Calculated properties

[DFT-HSE06] an adatom of H on free-standing monolayer WSe2 (2H) under 2% biaxial tension (remark: the same atoms are lower as another defect; not checked against measurements): binding energy of the free neutral atom to the sheet (positive if bound) = 0.29 eV
[rev-vdW-DF2] an adatom of Si on free-standing monolayer h-BN (remark: not checked against measurements): binding energy of the free neutral atom to the sheet (positive if bound) = 0.75 eV